First-principles data

When wurtzite-type AlN with gallium substituted on 4.17% and lutetium on 4.17% of the cation sites (cell and ions relaxed to zero stress, single Al44Ga2Lu2N48 SQS cell) is calculated with r2SCAN+rVV10, the mean Z* of Al normal to the c axis is 2.55 e, the mean Z*33 of Al (3 ∥ c) is 2.70 e, the mean Z* of Ga normal to the c axis is 2.56 e, the mean Z*33 of Ga (3 ∥ c) is 2.64 e, the mean Z* of Lu normal to the c axis is 2.78 e and the mean Z*33 of Lu (3 ∥ c) is 3.06 e. We ran r2SCAN+rVV10 on wurtzite-type AlN with gallium substituted on 12.5% and gadolinium on 12.5% of the cation sites (cell and ions relaxed to zero stress, single Al36Ga6Gd6N48 SQS cell) and found that its mean Z* of Al normal to the c axis is 2.59 e, its mean Z*33 of Al (3 ∥ c) is 2.72 e, its mean Z* of Gd normal to the c axis is 3.19 e, its mean Z*33 of Gd (3 ∥ c) is 3.29 e, its mean Z* of Ga normal to the c axis is 2.61 e and its mean Z*33 of Ga (3 ∥ c) is 2.82 e. When Al-doped polar orthorhombic HfO2 (Pca2₁) with Al on 6.25% of cation sites and charge-compensating vacancies on 1.56% of O sites ((001) epitaxial film, -3% biaxial strain, alloy modeled by one Hf30Al2O63 SQS) is calculated with r2SCAN+rVV10, the mean BEC of Al is 3.37 e, the mean BEC of Hf is 5.16 e and the mean BEC of O is -2.56 e. When w-Al0.67Sc0.33N with 6.25% Si and 2.08% compensating vacancies on the cation sublattice (cell and ions relaxed to zero stress, single Al28Sc16Si3N48 SQS cell) is calculated with r2SCAN+rVV10, the mean Z* of Al normal to the c axis is 2.64 e, the mean Z*33 of Al (3 ∥ c) is 2.76 e, the mean Z* of Sc normal to the c axis is 3.04 e, the mean Z*33 of Sc (3 ∥ c) is 3.26 e, the mean Z* of Si normal to the c axis is 3.22 e and the mean Z*33 of Si (3 ∥ c) is 3.40 e.